Simulation summary

H-terminated Si(100)-(2×1) with one H per dimer atom, reaction Si-H* + SiMe3(NHSiMe3) → Si-NHSiMe3* + SiHMe3 (ligand's swap with surface hydrogen), 1.18 nm² cell; r²SCAN+rVV10 (remark: its k-points omit Γ, so the gap may be too wide); lowest unoccupied energy level of the product slab with respect to vacuum, without any gaseous by-product: -3.20 eV
slab of Ge(111) whose top-layer atoms are each capped with one H, etch step (*Ge)SiI3 + HCl(g) → *GeH + SiI3Cl(g) (HCl breaking the last Si-Ge back bond), 1.25 nm² cell; HSE06-D3(BJ)//r²SCAN+rVV10 (remark: its k-points omit Γ, so the gap may be too wide); vacuum-aligned lowest unoccupied level of the product slab, free of gaseous products: -3.04 eV
α-cristobalite SiO2(101) with a single-silanol density of 4.9 nm⁻², reaction O-SiH2(SiH3)* + NH3 → O-SiH2(NH2)* + SiH4 (co-reactant's ligand exchange; following O-H* + Si3H8 → O-SiH2(SiH3)* + SiH4; the grafted Si is bonded to one O of the surface), 1.63 nm² cell; HSE06-D3(BJ)//r²SCAN+rVV10; lowest unoccupied energy level of the product slab with respect to vacuum, without any gaseous by-product: -1.42 eV